Experimentally, unstrained Mn3Si (D0_3, Fm-3m) has an ordered moment of 0.19 μB (for Mn, 4.2 K, B/D sites). MN15-L gives D03 Mn3Si (-3.6% uniaxial strain along [001], other dimensions held) an electronic DOS in a window of about ±0.2 eV centered on the Fermi energy of 0.646 states/eV per atom, an average electron speed at the Fermi level of 2.297 10⁵ m/s, a spin polarization near the Fermi level of 43.98 % and a max. atomic spin moment m_s of 2.847 Bohr magnetons.
hybrid DFT (HSE06) gives Ti2GaN (space group R-3m) (at 20 GPa) a softest optical mode frequency at q = 0 (negative if unstable) of 160.3 cm-1.
r2SCAN+SOC predicts that the Ta-Nb-W-Ru compound Ta2NbWRu2 (space group Cmmm, orthorhombic) (+3% uniaxial strain along [001], other dimensions held) has an electronic DOS in a window of about ±0.2 eV centered on the Fermi energy of 0.634 states/eV per atom.
hybrid DFT (HSE06) gives MgBeGe2P4 (space group I-4) a calculated E_g^dir of 2.033 eV and a hole effective mass m_h* harmonically averaged over directions of 0.297 m₀.
PET-OMAD-S (machine-learned potential) predicts that indium gallium aluminum antimonide (InGa3Al3Sb7) (space group R3m, rhombohedral) has a bulk modulus of 47 GPa.
DFT (r2SCAN) gives In7As2Bi5 (space group R3m) a mass per unit volume of 6.670 g/cm3, a mean nearest-neighbour distance of 2.803 angstrom, a cell length a of 4.646 angstrom, a lattice parameter c of 79.84 angstrom and an average distance from the Bi site to its 4 nearest neighbors of 2.891 angstrom.
DFT (LDA) predicts that copper indium aluminum oxide (Cu2InAlO4) (space group C2/m, monoclinic) has a mean atomic volume of 11.5 Å³/atom.
Measurements on CdSiP2 (I-42d) find a density of 4 g/cm³ (chalcopyrite) and a = 5.678 Å. DFT (r2SCAN) predicts that chalcopyrite CdSiP2 has a mass per unit volume of 3.962 g/cm3, a mean nearest-neighbour distance of 2.332 angstrom, a cell length a of 5.693 angstrom, a lattice parameter c of 10.47 angstrom and a mean separation ⟨d⟩ between cadmium and its 4 closest neighbors of 2.569 angstrom.
DFT (PBEsol) gives CsKLi2Sn2S4 (space group Cm, monoclinic) a hole effective mass m_h* harmonically averaged over directions of 1.534 m₀, a G_VRH of 8.81 GPa, a Hill-averaged Young's modulus of 22.45 GPa, a max. Γ phonon freq. (computed cell) of 450.4 cm-1, a Poisson's ratio (Voigt–Reuss–Hill average) of 0.274 and an aggregate compressional wave velocity V_P of 2.882 km s⁻¹.
DFT (PBEsol) predicts that Pt4SiGe3 (space group Cm, monoclinic) has a calculated band gap of 0.00 eV.
PET-MAD-S 1.6 (machine-learned potential) gives double perovskite NaLa2TaO6 (+1% uniaxial strain along [100]) a total energy per atom referenced to zero strain of 0.617 meV/atom and a uniaxial stress σ (positive in tension) of 1.458 GPa.
DFT (PBEsol) gives nickel gallium selenide (NiGa2Se4) (space group I-42m, tetragonal) a mean atomic volume of 22.2 Å³/atom.
r2SCAN+D3(BJ)-ATM predicts that TiPt2S3Se3 (space group Cm) (-2.25% biaxial strain in the (001) plane, other dimensions held) has a total energy per atom referenced to zero strain of 12.76 meV/atom and a half-trace of the in-plane stress tensor (compression negative) of -4.570 GPa.
DFT (LDA) gives Cu2CdSnTe4 (space group I-42m) (+1.6% uniaxial strain along [001], other dimensions held) a calculated band gap of 0.00 eV.
hybrid DFT (HSE06) predicts that the Ti-Cu-Ga compound Ti4CuGa (space group I422, tetragonal) (remark: doubtful: it includes the strain energy of another functional's geometry) has a heat of formation of -0.11 eV per atom.
SevenNet-l3i5 (machine-learned potential) predicts that Cu2FeSiS4 (space group I-42m) (remark: not the ground state) has a heat of formation of -0.43 eV per atom.
hybrid DFT (HSE06) gives B2S3 (space group Cmc21, orthorhombic) (+1% uniaxial strain along [100], other dimensions held) a calculated E_g^dir of 3.088 eV.
Measurements on KTaO3 (perovskite) find a band gap of 3.5 eV (indirect). RS-DDH predicts that potassium tantalum oxide (KTaO3) (space group R-3, rhombohedral) has a calculated band gap of 7.30 eV.
rVV10 gives palladium oxide (PdO2) (space group P-3m1, trigonal) (remark: doubtful: it relaxed to a cell whose proportions differ from the given one's by over 8%) an electron band mass of 0.69 m₀.
DFT (LDA) predicts that indium aluminum oxide (InAlO3) (space group R3m, rhombohedral) has a G_VRH of 91.48 GPa, a Hill-averaged Young's modulus of 238.8 GPa, an elastic constant C11 of 310.9 GPa, an elastic constant C12 of 161.6 GPa and an elastic constant C13 of 137.0 GPa.
TM gives Ti2V4CN5 (space group P3m1) a net magnetic moment μ of 0.15 Bohr magnetons per atom.
hybrid DFT (HSE06) gives the Co-Zn compound CoZn5 (space group R32, rhombohedral) an electronic DOS in a window of about ±0.2 eV centered on the Fermi energy of 0.250 states/eV per atom.
AM05 predicts that wolframite-type InTaO4 has a calculated band gap of 3.60 eV.
HSE12s predicts that Mo4InC2As (space group P-6m2, hexagonal) has an electronic DOS in a window of about ±0.2 eV centered on the Fermi energy of 0.482 states/eV per atom.
MACE-MPA-0 (machine-learned potential) predicts that Pb4Cd2S3Se3 (space group C2/m) has a mean atomic volume of 26.5 Å³/atom.
DFT (LDA) gives silver copper aluminum telluride (AgCuAl2Te4) (space group I-4, tetragonal) a calculated E_g^dir of 0.882 eV.
MACE-MPA-0 (machine-learned potential) gives the Ag-Zn-Ga compound Ag2ZnGa2 (space group P-3m1, trigonal) a mean atomic volume of 18.8 Å³/atom.
DFT (r2SCAN) predicts that sodium silver gold fluoride (Na3AgAu2F6) (space group C2/m, monoclinic) has a bulk modulus of 46 GPa.
DFT (r2SCAN) gives yttrium copper arsenide (YCu3As2) (space group P-3m1, trigonal) an electronic DOS in a window of about ±0.2 eV centered on the Fermi energy of 0.054 states/eV per atom.
PBEsol+DMFT predicts that the Fe-Pt-Ni compound FePtNi4 (space group P2/m, monoclinic) has a largest long-lived d-shell local moment in the paramagnetic state of 2.629 Bohr magnetons and a largest unscreened (instantaneous) d-shell local moment of 2.830 Bohr magnetons.
DFT (PBEsol) predicts that cesium sodium yttrium chloride (CsNa2YCl6) (space group R3, rhombohedral) has a static dielectric constant ε_0 of 6.6.
DFT (r2SCAN) predicts that titanium vanadium carbide (TiV2C) (space group Cmcm, orthorhombic) has a mass per unit volume of 5.865 g/cm3, a mean nearest-neighbour distance of 2.217 angstrom, a cell length a of 3.067 angstrom, a b lattice parameter of 8.723 angstrom, a lattice parameter c of 6.848 angstrom and an average distance from the Ti site to its 15 nearest neighbors of 2.734 angstrom.